DFT results

DFT (LDA) predicts that Nb2S3O (Pm) (remark: doubtful: it includes the strain energy of another functional's geometry) has a NbO2–NbS2 mixing energy (R3m endmembers as reference) of 16.62 meV/atom.
HSE06+D3(BJ) gives NbSO (Pm, no. 6) (remark: doubtful: the cell and its end members may not have kept one structure) a NbO2–NbS2 mixing energy (R3m endmembers as reference) of 19.51 meV/atom.